First-principles data

According to MS2, orthorhombic InAlSc$_{4}$N$_{6}$ [Cmmm] has a directionally averaged hole effective mass (harmonic mean) of 0.483 m_e.